DFT results

| Formula | Symmetry | Case | Functional | Remark | Result |
|---|---|---|---|---|---|
| unsupported 6-cation-layer (010) slab cleaved from ferroelectric o-HfO2 (Pca21) | - | spontaneous polarization along c, 2×1 cell, bare surfaces, 1 Hf replaced by Si per 53 Å² cell, dopants at the slab centre | PBEsol on r2SCAN+rVV10 geometries | not checked against measurements; its sign can depend on which middle layer the dopants took | vacuum-level shift on doping at the face where the level was initially higher minus that at the face where it was initially lower 0.05 eV |
| supported W_3 cluster on Mo(110) with a half-monolayer (2×1) adlayer of O in 3-fold hollows | - | lowest-energy structure found, surface reactions included | RPBE | the same calculation in r2SCAN+rVV10 missed its lab check; it reacts with the surface, and a lower structure may well be missing | per-atom dissociation energy of the supported cluster into isolated adatoms 1.30 eV; E_f/atom, referenced to the bulk metal 0.92 eV; binding energy per atom relative to free atoms (positive = bound) 6.74 eV |
| baddeleyite-type HfO2 | - | O vacancy defect next to a Sc atom occupying a Hf lattice site, charge 0, spin 1/2, on the O site with 3 Hf at a mean 2.08 Å, about C1 symmetry, nucleus: O with 3 Hf at 2.10 to 2.26 Å and 1 Sc at 2.23 Å, 4.43 Å from the atom with the most spin | PBEsol on HSE06 geometries | - | ¹⁷O Fermi contact term -9.22 MHz; ¹⁷O dipolar hyperfine coupling T (A∥ = a_iso + 2T) -3.35 MHz; ¹⁷O C_Q 0.98 MHz; spin density integrated over the atom's Voronoi cell 0.053 electrons |
| Ta segregated at the Σ7 (321)[-111] symmetric tilt grain boundary in fcc Cu | - | one impurity atom per 0.96 nm² | r2SCAN | only its sign was checked against measurements | change in ideal work of separation per segregant atom, Rice-Wang thermodynamic model, segregant remaining at its as-fractured site (negative if embrittling) 1.12 eV; solute-induced change in work of separation, without solute migration to a more stable surface site 0.19 J m-2 |
| gas-phase oxidative addition NbHCp2 + SiH4 → NbH2(SiH3)Cp2 | - | - | PW6B95-D3(BJ)//ωB97X-D3(BJ) | the same calculation in ωB97M-V missed its lab check on transition metals' reaction enthalpies | enthalpy change of the reaction at 298 K -130.3 kJ mol⁻¹ |
| In-Ga-O in the amorphous phase (In:Ga at. ratio 1:2) | - | O atom (bonded to 1 In and 2 Ga; to 2 In and 2 Ga without the defect; 2.47 Å from the defect) at interstitial H (charge +1; as a hydroxyl; nearest metals Ga at 2.5 Å, In at 2.9 Å, In at 2.9 Å, Ga at 3.0 Å and Ga at 3.2 Å) | LAK on r2SCAN geometries | such values missed their lab check; a learned potential made the glass; the structure isn't a minimum in HSE06 | ¹⁷O quadrupole coupling C_Q (eQV_zz/h) 3.61 MHz |
| Si vacancy with N in place of C beside it near the interface of nitrided SiO2 on the polar faces of 4H-SiC | - | 3.2 Å from interface 1 into the 4H-SiC, Si-face (0001) 4H-SiC in contact with nitrided SiO2 | HSE06 | one site in one model; a broken-symmetry spin state; this method missed its lab check | isotropic C-13 hyperfine coupling of the atom with the most spin at charge state 0 62.2 MHz |
| alpha-Al2O3 | R-3c | Y on Al's site next to Zr on Al's site, charge -1, spin 1, about C1 symmetry, nucleus: Al with 6 O at 1.74 to 2.04 Å, 3.31 Å from the atom with the most spin | HSE06 | - | quadrupole coupling constant C_Q(²⁷Al) -10.9 MHz; nuclear quadrupole coupling asymmetry η 0.24; spin density integrated over the atom's Voronoi cell 0.005 electrons; spin-up minus spin-down s occupation in the atom's PAW sphere 0.003 electrons; atomic p spin population ρ_p (PAW sphere) 0.002 electrons; d-orbital spin population in the atom's PAW sphere 0.001 electrons |